Calculated properties

Be substituting for Al or Ga at the AlAs/GaAs(001) interface (0.78 × 10¹⁴ atoms per square centimeter) was studied in DFT (r2SCAN), where its dopant energy at the interface relative to that in bulk GaAs equals 0.05 eV and its dopant energy at the interface relative to that in bulk AlAs equals -0.32 eV.

Within DFT (r2SCAN), Pt-for-Ti substitution at the TiSi/Si interface, TiSi(001) ∥ Si(111) (1.95 × 10¹⁴ atoms per square centimeter) (remark: another sort of site lies lower; the contact is strongly strained; an idealized interface; this method failed its lab check) is found to have a dopant energy at the interface relative to that in bulk TiSi of -0.48 eV.

Within DFT (r2SCAN), substitutional P on the As site at the In0.25Ga0.75As/GaAs(001) interface (1.56 × 10¹⁴ atoms per square centimeter) is found to have a dopant energy at the interface relative to that in bulk GaAs of -0.01 eV, a dopant energy at the interface relative to that in bulk In0.25Ga0.75As of 0.00 eV, an E(dopant in In0.25Ga0.75As) − E(dopant in GaAs) of -0.01 eV and a band offset shift (In0.25Ga0.75As − GaAs) of 0.00 eV.

B_Si at the abrupt SiO2/Si(111) interface (1.95 × 10¹⁴ atoms per square centimeter) was studied in DFT (r2SCAN) (remark: an idealized interface; this method failed its lab check), where its E_seg (from bulk Si) equals -0.43 eV.

Te in place of As at the interface of TiN(001) on In0.5Ga0.5As(001) (0.72×10¹⁴ per cm²) was studied in DFT (r2SCAN) (remark: the reference site may not be converged; an idealized interface; this method failed its lab check on Si and Ge), where its dopant energy at the interface relative to that in bulk In0.5Ga0.5As equals -1.03 eV.

Within DFT (r2SCAN), TiN(111) contact to Si(111) with germanium substituted for silicon at the interface (0.65 × 10¹⁴ atoms per square centimeter) (remark: an idealized interface; this method failed its lab check) is found to have an E_seg (from bulk Si) of -0.03 eV and a Δφ_Bn, doped minus clean interface of 0.00 eV.

interstitial Na at the Ge/Si0.25Ge0.75(001) interface (1.59 × 10¹⁴ atoms per square centimeter) was studied in hybrid DFT (HSE06) (remark: the alloy is an ordered stand-in), where its dopant energy at the interface relative to that in bulk Si0.25Ge0.75 equals 0.02 eV, its E_seg (from bulk Ge) equals -0.03 eV and its dopant energy in bulk Ge relative to bulk Si0.25Ge0.75 equals 0.05 eV.

Fe substituting for Ga or In at the In0.5Ga0.5As/InP(001) interface (1.43 × 10¹⁴ atoms per square centimeter) was studied in DFT (r2SCAN), where its dopant energy at the interface relative to that in bulk InP equals -0.04 eV, its dopant energy at the interface relative to that in bulk In0.5Ga0.5As equals -0.05 eV, its E(dopant in In0.5Ga0.5As) − E(dopant in InP) equals 0.01 eV and its band offset shift (In0.5Ga0.5As − InP) equals -0.03 eV.

Within DFT (r2SCAN), Co-for-Pt substitution at the PtSi/Si interface, PtSi(110) ∥ Si(111) (0.65 × 10¹⁴ atoms per square centimeter) (remark: an idealized interface; this method failed its lab check) is found to have a dopant energy at the interface relative to that in bulk PtSi of 0.33 eV and a Δφ_Bn, doped minus clean interface of 0.03 eV.

N substituting for Ge or Si at the SiO2/Si0.5Ge0.5(001) interface (1.62 × 10¹⁴ atoms per square centimeter) was studied in hybrid DFT (HSE06) (remark: another sort of site lies lower; a lone dopant may differ; an idealized interface; this method failed its lab check), where its dopant energy at the interface relative to that in bulk Si0.5Ge0.5 equals -1.50 eV and its dopant-induced potential step at the SiO2/Si0.5Ge0.5 interface (positive when SiO2 bands rise relative to Si0.5Ge0.5) equals -0.07 eV.

Within hybrid DFT (HSE06), PtSi(001) contact to Si(001) with germanium substituted for silicon at the interface (0.84 × 10¹⁴ atoms per square centimeter) (remark: an idealized interface; the same calculation in r2SCAN failed its lab check) is found to have an E_seg (from bulk Si) of -0.14 eV, a dopant energy at the interface relative to that in bulk PtSi of -0.55 eV, a transfer energy from bulk Si to bulk PtSi of 0.41 eV and a Δφ_Bn, doped minus clean interface of -0.02 eV.

Within DFT (r2SCAN), TiN(001) contact to Si(001) with aluminum substituted for silicon at the interface (1.35 × 10¹⁴ atoms per square centimeter) (remark: an idealized interface; this method failed its lab check) is found to have an E_seg (from bulk Si) of -1.72 eV and a Δφ_Bn, doped minus clean interface of 0.14 eV.

zinc occupying the germanium site at the interface of GaAs grown on (110)-oriented germanium (1.46 × 10¹⁴ atoms per square centimeter) was studied in hybrid DFT (HSE06), where its E_seg (from bulk Ge) equals -0.19 eV.

Within DFT (r2SCAN), interfacial sulfur impurity on germanium lattice sites, NiGe(010) on Ge(001) (1.55 × 10¹⁴ atoms per square centimeter) (remark: the reference site may not be converged; an idealized interface; this method failed its lab check) is found to have an E_seg (from bulk Ge) of -1.86 eV, a dopant energy at the interface relative to that in bulk NiGe of -0.69 eV and a transfer energy from bulk Ge to bulk NiGe of -1.17 eV.

Within DFT (r2SCAN), the Al0.25Ga0.75As/GaAs(001) heterojunction with an interfacial F interstitial (0.78 × 10¹⁴ atoms per square centimeter) is found to have a dopant energy at the interface relative to that in bulk GaAs of -0.57 eV and a dopant energy at the interface relative to that in bulk Al0.25Ga0.75As of -0.04 eV.

interfacial nitrogen impurity on silicon lattice sites, MoSi2(110) on Si(001) (1.12 × 10¹⁴ atoms per square centimeter) was studied in DFT (r2SCAN) (remark: another sort of site lies lower; an idealized interface; this method failed its lab check), where its E_seg (from bulk Si) equals -1.87 eV, its dopant energy at the interface relative to that in bulk MoSi2 equals -3.54 eV, its transfer energy from bulk Si to bulk MoSi2 equals 1.68 eV and its Δφ_Bn, doped minus clean interface equals -0.01 eV.

Ge in place of Ga or In at the interface of In0.25Ga0.75As on GaAs(001) (0.78×10¹⁴ per cm²) was studied in DFT (r2SCAN), where its dopant energy at the interface relative to that in bulk GaAs equals -0.03 eV and its dopant energy at the interface relative to that in bulk In0.25Ga0.75As equals 0.06 eV.

Within DFT (r2SCAN), substitutional Fe on the Al, Ga or In site at the In0.5Al0.5As/In0.5Ga0.5As(001) heterointerface (1.44 × 10¹⁴ atoms per square centimeter) is found to have a dopant energy at the interface relative to that in bulk In0.5Ga0.5As of 0.01 eV, a dopant energy at the interface relative to that in bulk In0.5Al0.5As of -0.07 eV, an E(dopant in In0.5Al0.5As) − E(dopant in In0.5Ga0.5As) of 0.08 eV and a band offset shift (In0.5Al0.5As − In0.5Ga0.5As) of -0.01 eV.

Within DFT (r2SCAN), Mg in place of Ga at the interface of InAs on GaSb(001) (1.33×10¹⁴ per cm²) is found to have a dopant energy at the interface relative to that in bulk GaSb of -0.05 eV.

Te_Si at the abrupt SiO2/Si(111) interface (0.49 × 10¹⁴ atoms per square centimeter) was studied in DFT (r2SCAN) (remark: another sort of site lies lower; an idealized interface; this method failed its lab check), where its E_seg (from bulk Si) equals -0.07 eV and its electron potential energy step due to the dopant, SiO2 side minus Si side equals -0.50 eV.

MoSi2(110)/Si(001), Cl interstitial at the interface (0.56 × 10¹⁴ atoms per square centimeter) was studied in DFT (r2SCAN) (remark: another sort of site lies lower; an idealized interface; this method failed its lab check), where its E_seg (from bulk Si) equals -2.37 eV, its dopant energy at the interface relative to that in bulk MoSi2 equals -7.93 eV and its Δφ_Bn, doped minus clean interface equals 0.03 eV.

Cl as an interstitial at the interface of CoSi2(001) on Si0.5Ge0.5(001) (1.62×10¹⁴ per cm²) was studied in hybrid DFT (HSE06) (remark: the contact is strongly strained; a lone dopant may differ; an idealized interface; the same calculation in r2SCAN failed its lab check), where its dopant energy at the interface relative to that in bulk Si0.5Ge0.5 equals -1.20 eV, its dopant energy at the interface relative to that in bulk CoSi2 equals -1.90 eV and its E(dopant in CoSi2) − E(dopant in Si0.5Ge0.5) equals 0.70 eV.

Within hybrid DFT (HSE06), interfacial sulfur impurity on silicon lattice sites, NiSi(101) on Si(111) (1.95 × 10¹⁴ atoms per square centimeter) (remark: an idealized interface; the same calculation in r2SCAN failed its lab check) is found to have an E_seg (from bulk Si) of -3.26 eV, a dopant energy at the interface relative to that in bulk NiSi of -2.61 eV, a transfer energy from bulk Si to bulk NiSi of -0.65 eV and a Δφ_Bn, doped minus clean interface of -0.12 eV.

Hf_Si at the abrupt SiO2/Si(111) interface (0.49 × 10¹⁴ atoms per square centimeter) was studied in DFT (r2SCAN) (remark: a nearly equal site gives another shift; an idealized interface; this method failed its lab check), where its E_seg (from bulk Si) equals -4.24 eV and its electron potential energy step due to the dopant, SiO2 side minus Si side equals -0.09 eV.